Simulation summary

| formula | method | shortest bond from adsorbate Mo to surface Mo [Å] | shortest bond from adsorbate C to surface Mo [Å] | shortest bond from adsorbate H to surface Mo [Å] | shortest bond from adsorbate O to surface Mo [Å] | longest Mo-C bond length within the adsorbate [Å] | C-H bond length within the adsorbate [Å] |
|---|---|---|---|---|---|---|---|
| MoO(CH$_{2}$CHCH$_{2}$) adsorbed on the Mo (111) facet | rev-vdW-DF2 | 2.59 | 2.33 | 2.01 | 2.02 | 2.34 | 1.19 |